## amorphous SiO2 slab carrying 4.1 F atoms per nm² of surface, etch step (*O)SiF3 + CF2(g) → SiF3-CF2-*O (CF2 inserting into the Si-O back bond; once the site has reacted with 2 HF), reacting Si (initial bonds F 1.56, F 1.57, F 1.57, O 1.60 Å, 1.60 Å bond broken), 1.45 nm² cell area
RPBE//r2SCAN+rVV10 results
remark: r2SCAN+rVV10 missed its lab check on barriers; one patch of a glass that a learned potential made; one site of one small amorphous model; the surface is metastable, as it has a lower form
activation barrier relative to the adsorbed reactants: 1.46 eV
ΔE‡ measured from the separated reactants: 1.60 eV
reverse barrier: 1.18 eV
overall energy barrier (largest rise from any state to a later one): 1.60 eV